Computed values

Task: estimate the harmonic transition-state theory on r2SCAN+rVV10//rev-vdW-DF2 result for the reaction Ru(cymene)(tmm)* → Ru(CH2C(CH)CH2)(cymene)* + H* on Ru(0001) precovered with 5.0 O per nm² (1.59 nm² cell, cymene: p-cymene, tmm: trimethylenemethane) (remark: the same calculation in rev-vdW-DF2 missed its lab check on clean surfaces' barriers; the barrier may be too low, as DFT didn't follow the whole path; may be too fast, as any rise to the separated fragments isn't counted).
Answer: decadic logarithm of the forward rate coefficient in s⁻¹ at 200 °C 9.0, decadic logarithm of the forward rate coefficient in s⁻¹ at 300 °C 9.8 and decadic logarithm of the forward rate coefficient in s⁻¹ at 400 °C 10.4

Q: What does r2SCAN give for Al-site vanadium in rhombohedral LAO in No. 167 (most stable configuration of each charge state) (remark: rough, as the host's stress is far from linear; not checked against measurements)?
A: The relaxation volume at charge +1, Fermi level at the top of the valence band is 3.6 Å^3 and the relaxation volume for q = +1, E_F at the CBM is 2.6 Å^3.

Task: estimate the r2SCAN+rVV10 result for the etch step (*Ge)SiH3 + HCl(g) → *GeH + SiH3Cl(g) (HCl breaking the last Si-Ge back bond) on H-terminated Ge(111) (one H per surface Ge atom) (1.25 nm² slab model) (remark: not checked against measurements).
Answer: adsorption energy E_ads before reaction (negative = exothermic) -0.16 eV, ΣE(isolated products) − ΣE(isolated reactants) -0.48 eV, final-state energy relative to the separated reactants (products still adsorbed) -0.67 eV and desorption energy E_des of the volatile product 0.19 eV

Q: What does rev-vdW-DF2//r2SCAN+rVV10 give for initially bare amorphous Al2O3, after adsorbing 5.4 HCl per nm² (1.11 nm² cell) (remark: a rebuilt layer, which a real surface needn't reach; one patch of a glass that a learned potential made)?
A: The change in the vacuum level from the unmodified surface, with potentials aligned deep in the slab is 0.72 eV.